r2SCAN gives TiMo4 in No. 166 a crystal density of 9.187 g/cm3, a mean nearest-neighbour distance of 2.700 angstrom, a lattice parameter a of 4.442 angstrom, a c of 13.70 angstrom and a mean Ti-site bond distance (CN = 8) of 2.748 angstrom. r2SCAN predicts that Tl4SbAsBi2 in I-4 has a crystal density of 7.939 g/cm3, a mean nearest-neighbour distance of 2.822 angstrom, a lattice parameter a of 6.704 angstrom, a c of 13.33 angstrom and a mean Tl-site bond distance (CN = 4) of 2.900 angstrom. r2SCAN gives Sn3Ge5 in No. 215 a crystal density of 5.476 g/cm3, a mean nearest-neighbour distance of 2.559 angstrom, a lattice parameter a of 6.019 angstrom, an average distance d_avg from Ge to the 4 nearest atoms of 2.588 angstrom and an average distance d_avg from Sn to the 4 nearest atoms of 2.640 angstrom. r2SCAN predicts that Mg2SeTe in R-3m has a crystal density of 4.551 g/cm3, a mean nearest-neighbour distance of 2.825 angstrom, a lattice parameter a of 4.037 angstrom, a c of 19.79 angstrom and a minimum nearest-neighbour distance for Mg of 2.793 angstrom. r2SCAN gives Ag3In2GaTe6 in No. 5 a crystal density of 5.842 g/cm3, a mean nearest-neighbour distance of 2.735 angstrom, a lattice parameter a of 14.57 angstrom, a lattice constant b of 6.330 angstrom, a c of 9.124 angstrom and a β angle of the conventional unit cell of 110.3 °. r2SCAN predicts that ZrHfN2 in No. 59 has a crystal density of 10.45 g/cm3, a mean nearest-neighbour distance of 2.248 angstrom, a lattice parameter a of 3.216 angstrom, a lattice constant b of 4.556 angstrom, a c of 6.461 angstrom and a mean Hf-site bond distance (CN = 6) of 2.255 angstrom. r2SCAN gives Ca2PdAuP2 in No. 187 a crystal density of 6.053 g/cm3, a mean nearest-neighbour distance of 2.634 angstrom, a lattice parameter a of 4.152 angstrom, a c of 8.186 angstrom and a mean Au-site bond distance (CN = 3) of 2.397 angstrom. r2SCAN predicts that Cd2Mg2SeTe3 in No. 25 has a crystal density of 4.676 g/cm3, a mean nearest-neighbour distance of 2.710 angstrom, a lattice parameter a of 4.535 angstrom, a lattice constant b of 9.077 angstrom, a c of 6.343 angstrom and a mean Mg-site bond distance (CN = 4) of 2.744 angstrom. HSE06 predicts that Ca4BiTe2Br in I4/mmm has a crystal density of 4.508 g/cm3, a mean nearest-neighbour distance of 3.146 angstrom, a lattice parameter a of 6.343 angstrom, a c of 12.90 angstrom and a mean Ca-site bond distance (CN = 6) of 3.190 angstrom. HSE06 predicts that Al4P3Sb in No. 25 has a crystal density of 2.985 g/cm3, a mean nearest-neighbour distance of 2.409 angstrom, a lattice parameter a of 3.989 angstrom, a lattice constant b of 7.996 angstrom, a c of 5.628 angstrom and an average distance d_avg from Al to the 4 nearest atoms of 2.447 angstrom. r2SCAN predicts that Li3CoNi5Ge3 in No. 44 has a crystal density of 7.441 g/cm3, a mean nearest-neighbour distance of 2.410 angstrom, a lattice parameter a of 4.006 angstrom, a lattice constant b of 12.01 angstrom, a c of 5.482 angstrom and an average distance d_avg from Co to the 8 nearest atoms of 2.422 angstrom. r2SCAN predicts that La4Ti2MgZnN2 in No. 139 has a crystal density of 5.529 g/cm3, a mean nearest-neighbour distance of 2.545 angstrom, a lattice parameter a of 7.587 angstrom, a c of 8.025 angstrom and a mean La-site bond distance (CN = 2) of 2.682 angstrom.